Task: estimate the r2SCAN meta-GGA result for As₃MgO₆Rb [R3] (remark: without LO-TO splitting).
Answer: highest zone-center phonon 872 cm⁻¹

Task: estimate the r2SCAN meta-GGA result for CaIn₂La₄N₂Sr [I4/mmm] (under uniaxial strain of +3.6% in the [110] direction, other dimensions fixed) (remark: without LO-TO splitting).
Answer: highest zone-center phonon 378 cm⁻¹